Simulation summary

Within PBEsol, cristobalite-like GeSe2 [I-42d] is found to have a directionally averaged hole effective mass (harmonic mean) of 0.381 mₑ.

monoclinic ordered Sn0.25Si0.375Ge0.375 [P2_1] (periodic 2/2 multilayer) was studied in GFN1-xTB (tight binding), where its volume per atom equals 25.0 Å³/atom.

trigonal ordered Hg0.5Zn0.5S0.5Se0.5 [P3m1] was studied in r²SCAN, where its electron effective mass equals 0.07 mₑ.

Within PBEsol, trigonal BiNi2Sn [P-3m1] (periodic 4/4 multilayer) is found to have an E_f of -0.17 eV/atom.